Compound; Symmetry; System; Theory; Result
V2O5·3H2O; P1; -; r²SCAN+rVV10; formation energy -1.67 eV per atom
ScGeSe3; R-3; (0001) surface plane; r²SCAN+rVV10; surface energy 0.15 J/m²
Hf2TiW3; P6_3/mmc; (10-13) surface plane; r²SCAN; surface energy 2.68 J/m²
BaMg2N2; Pnma; -; HSE; calculated band gap 2.90 eV